DFT results

Al at the symmetric (11-23)[1-100] tilt GB in Ru (hcp), occupying Ru lattice sites, 3.63 solutes per nm² by PBEsol + Landauer transport (remark: the same calculation in r2SCAN missed its lab check on pure metals' clean boundaries; may not be converged) → additional specific resistance due to the solute 0.012 fΩ m², specific resistance (resistance × area) 0.660 fΩ m², R̄ 53.3 %, Landauer–Büttiker conductance per unit area 0.8085 ×10¹⁵ S/m²
O at the Σ7 (321)[-111] symmetric tilt grain boundary in fcc Rh, interstitial, 1.23 solute atoms per nm² by LAK + Landauer transport (remark: the same calculation in r2SCAN missed its lab check on pure metals' clean boundaries; may not be converged) → additional specific resistance due to the solute -0.020 fΩ m², specific resistance (resistance × area) 0.474 fΩ m², R̄ 52.5 %, Landauer–Büttiker conductance per unit area 1.107 ×10¹⁵ S/m²
CsCl-type NiAl bicrystal with Cu-for-Al substitution at its Σ5 (310)[001] symmetric tilt boundary, 1.29 solutes per nm² of boundary by LAK + Landauer transport (remark: the same calculation in r2SCAN missed its lab check on pure metals' clean boundaries; may not be converged) → additional specific resistance due to the solute -0.034 fΩ m², specific resistance (resistance × area) 0.561 fΩ m², R̄ 35.9 %, Landauer–Büttiker conductance per unit area 0.6400 ×10¹⁵ S/m²
B_i at the (011) twin boundary in TiSi2 (C54), 0.88 solutes/nm², a < b < c setting by r²SCAN + Landauer transport (remark: this method missed its lab check on pure metals' clean boundaries; may not be converged) → additional specific resistance due to the solute 0.167 fΩ m², specific resistance (resistance × area) 0.993 fΩ m², R̄ 37.8 %, Landauer–Büttiker conductance per unit area 0.3805 ×10¹⁵ S/m²
Cu substituting for Ru at the Σ5 (310)[001] symmetric tilt grain boundary in CsCl-type RuAl, 1.18 solute atoms per nm² by r²SCAN + Landauer transport (remark: this method missed its lab check on pure metals' clean boundaries; the solute hardly binds there; the solute's site lies off the boundary plane; may not be converged) → additional specific resistance due to the solute -0.24 fΩ m², specific resistance (resistance × area) 2.16 fΩ m², R̄ 73.8 %, Landauer–Büttiker conductance per unit area 0.3424 ×10¹⁵ S/m²
Al on the Si site at the (110) twin boundary in MnP-type NiSi, 2.94 solutes per nm² of boundary by PBEsol + Landauer transport (remark: the same calculation in r2SCAN missed its lab check on pure metals' clean boundaries; may not be converged) → additional specific resistance due to the solute 0.070 fΩ m², specific resistance (resistance × area) 1.22 fΩ m², R̄ 42.9 %, Landauer–Büttiker conductance per unit area 0.3517 ×10¹⁵ S/m²
C in bcc Mo (at the Σ7 (321)[-111] STGB), at interstitial sites, 2.69 atoms nm⁻² of solute by PBEsol + Landauer transport (remark: the same calculation in r2SCAN missed its lab check on pure metals' clean boundaries; the solute changed the boundary's structure; may not be converged) → additional specific resistance due to the solute 0.040 fΩ m², specific resistance (resistance × area) 0.779 fΩ m², R̄ 49.0 %, Landauer–Büttiker conductance per unit area 0.6286 ×10¹⁵ S/m²
interstitial O at the Σ5 (310)[001] symmetric tilt grain boundary in L12 Al3Sc, 1.89 solute atoms per nm² by PBEsol + Landauer transport (remark: the same calculation in r2SCAN missed its lab check on pure metals' clean boundaries; may not be converged) → additional specific resistance due to the solute 0.22 fΩ m², specific resistance (resistance × area) 1.98 fΩ m², R̄ 53.5 %, Landauer–Büttiker conductance per unit area 0.2705 ×10¹⁵ S/m²
H at the Σ11 STGB (boundary plane (113), tilt axis [1-10]) in fcc Cu, at interstitial sites, 1.18 atoms nm⁻² of solute by r²SCAN + Landauer transport (remark: this method missed its lab check on pure metals' clean boundaries; may not be converged) → additional specific resistance due to the solute 0.0207 fΩ m², specific resistance (resistance × area) 0.0857 fΩ m², R̄ 8.86 %, Landauer–Büttiker conductance per unit area 1.034 ×10¹⁵ S/m²
B segregated at the fcc Ir Σ5 (310)[001] symmetric tilt GB, at interstitial sites, 4.28 atoms nm⁻² of solute by PBEsol with spin–orbit coupling + Landauer transport (remark: the same calculation in r2SCAN missed its lab check on pure metals' clean boundaries; may not be converged) → additional specific resistance due to the solute -0.023 fΩ m², specific resistance (resistance × area) 0.803 fΩ m², R̄ 61.0 %, Landauer–Büttiker conductance per unit area 0.7602 ×10¹⁵ S/m²
asymmetric Σ75 boundary between bcc W grains with (3 -4 0) and (2 -11 10) boundary planes, misorientation 52.2°, with an interstitial C atom, site no. 1 of 135 in order of increasing energy from a machine-learning potential, 0.66 solutes per nm² by r²SCAN + Landauer transport (remark: this method missed its lab check on pure metals' clean boundaries) → additional specific resistance due to the solute -0.026 fΩ m², specific resistance (resistance × area) 1.60 fΩ m², ⟨R⟩ for electrons impinging from the (3 -4 0) grain 56.4 %, ⟨R⟩ for electrons impinging from the (2 -11 10) grain 56.8 %, Landauer–Büttiker conductance per unit area 0.3540 ×10¹⁵ S/m²
interstitial C at the asymmetric 61.9° grain boundary (1 -5 5)/(-7 -1 1) (Σ17) in fluorite CoSi2, site ranked 3 of 107 from the most stable by a learned potential, 0.99 solute atoms per nm² by PBEsol + Landauer transport (remark: the same calculation in r2SCAN missed its lab check on pure metals' clean boundaries; may depend on the cell's size; may not be converged) → additional specific resistance due to the solute 0.080 fΩ m², specific resistance (resistance × area) 2.94 fΩ m², ⟨R⟩ for electrons impinging from the (1 -5 5) grain 70.4 %, ⟨R⟩ for electrons impinging from the (-7 -1 1) grain 70.2 %, Landauer–Büttiker conductance per unit area 0.2388 ×10¹⁵ S/m²
θ-CuAl2 symmetric tilt grain boundary (101)[010] with substitutional Zn on Al sites, 4.34 solutes per nm² of boundary by LAK + Landauer transport (remark: the same calculation in r2SCAN missed its lab check on pure metals' clean boundaries; a lower structure of the clean boundary exists; may not be converged) → additional specific resistance due to the solute -0.063 fΩ m², specific resistance (resistance × area) 0.614 fΩ m², R̄ 37.0 %, Landauer–Büttiker conductance per unit area 0.6028 ×10¹⁵ S/m²
substitutional Al on the Mo site at the (112)[1-10] symmetric tilt grain boundary of C11b MoSi2, 4.89 solutes per nm² of boundary by r²SCAN + Landauer transport (remark: this method missed its lab check on pure metals' clean boundaries; may not be converged; sensitive to the cell, as the crystal has few channels) → additional specific resistance due to the solute -2.8 fΩ m², specific resistance (resistance × area) 12.1 fΩ m², R̄ 61.2 %, Landauer–Büttiker conductance per unit area 0.05058 ×10¹⁵ S/m²